DFT results

Formula  Symmetry  System  Functional  Remark  Result
In₄P₂AsSb  Pmm2, #25  oxygen-for-phosphorus substitution (OP) (site 3 of 3), substituted fraction x = 1/8  r²SCAN+D3(BJ)-ATM  doubtful: the moment doesn't fit the electron count, so bands are partly filled on this k-mesh  net spin magnetisation per cell 0.556 μ_B; maximum local spin moment 0.025 μ_B
InAsF₆  R3̄, #148  (112̄0) facet, 11.4 Å thick film  HSE06  -  γ_surf 0.06 J m-2
SrIn₂P₂  R3̄m, #166  -  r²SCAN  -  lattice parameter along the a axis 4.129 Å; c-axis length 26.86 Å; volumetric mass density 4.762 g cm⁻³; mean nearest-neighbour distance 2.728 Å; smallest interatomic separation 2.639 Å
Pd₂InGa  P4/mmm, #123  (110) facet, 10.9 Å thick film  r²SCAN  -  E_vac − EF 4.59 eV
NbAlC  P4/nmm  neutral Nb vacancy, 48-atom cell  WC  -  DOS within ~0.4 eV of EF 0.441 states/eV per atom
BaMgS2O8  R-3  Nb substituting for S, 1 in 8  HSE06  -  ΔE_sub 0.48 eV
TiAu2  I4/mmm  W substituting for Ti, 1 in 9  r²SCAN  -  ΔE_sub 3.21 eV
K₂Mo₃As₃  P6̄m2, #187  neutral interstitial molybdenum (Moᵢ), 32-atom supercell, referenced to the pure elements  LDA  doubtful: it includes the strain energy of another functional's geometry  formation enthalpy 2.38 eV
UCdO4  Cmmm  (010) surface, 14.1 Å film  SOGGA  -  conduction band minimum below the vacuum level 4.60 eV
MgMoO4  Cmcm  neutral O interstitial, 36-atom cell, from the pure elements  r²SCAN  -  formation enthalpy 1.49 eV
NbW5Mo2  I4/mmm  Sc substituting for Nb, 1 in 4  r²SCAN+rVV10  -  ΔE_sub 0.91 eV
TaCuAl₆  P4/mmm, #123  neutral missing aluminum atom (VAl) (next to 8 Al, 2 Cu and 2 Ta), 32-atom supercell, referenced to the pure elements  r²SCAN  -  formation enthalpy 0.57 eV
CoNiCu₃Al₅  P4mm, #99  (110) facet, 6.2 Å thick film  LDA  doubtful: it includes the strain energy of another functional's geometry  γ_surf 1.65 J m-2
FeSi-type PtAl  -  copper-for-aluminum substitution (CuAl), substituted fraction x = 1/16  r²SCAN  -  DOS within ~0.4 eV of EF 0.297 states/eV per atom
MnGaGe  P4/nmm, #129  lead-for-germanium substitution (PbGe), 25% Pb substitution  r²SCAN  -  DOS within ~0.4 eV of EF 0.432 states/eV per atom; spin polarization near the Fermi level -29.44 %; net spin magnetisation per cell 13.82 μ_B; maximum local spin moment 3.633 μ_B
BaAu₂BiSb  P4/nmm, #129  (100) facet, 9.9 Å thick film  r²SCAN+rVV10  -  DOS within ~0.2 eV of EF 0.342 states/eV per atom